First-principles data

H/Ge(111) at a coverage of one H on every top-layer Ge atom, etch step Br2(g) → Br (on a further Ge) + Br (on a further Ge), with the surface's Ge-Ge and Ge-Ge parted, and Ge-H formed (the first reaction of Br2 near the Ge-Ge back bond of (*Ge)GeBr3), 1.25 nm² cell by r2SCAN+rVV10 -> ZPE(TS) − ZPE(adsorbed reactant) 0.00 eV, ZPE correction to ETS (referenced to the separated reactants) 0.01 eV, zero-point contribution to the adsorption energy of the reactant 0.01 eV, change in zero-point energy from the separated reactants to the product 0.02 eV
amorphous SiO2 with a surface OH density of 4.1 nm⁻², reaction O-H* + O-GaCl2* → (O)2GaCl* + HCl (later ligand exchange; following O-H* + GaCl3 → O-GaCl2* + HCl; the grafted Ga is bonded to one O and one OH of the surface), 1.45 nm² cell by r2SCAN+rVV10 (remark: one patch of a glass that a learned potential made) -> ΔZPE‡ -0.10 eV